crystal & space group & case & method & formation energy in BEEF-vdW [eV per atom] & spread of the formation energy over BEEF-vdW's ensemble [eV per atom] & spread of the energy above the mixture of its competing phases [meV per atom] & share of the ensemble in which it lies below the mixture of its competing phases [%] \\
\hline
SrCuGe₃ & I4mm & compare: mixture & BEEF-vdW & -0.301 & 0.093 & 61 & 32 \\
ScZr3N4 & Pm-3m & compare: mixture & BEEF-vdW & -1.745 & 0.238 & 6 & 53 \\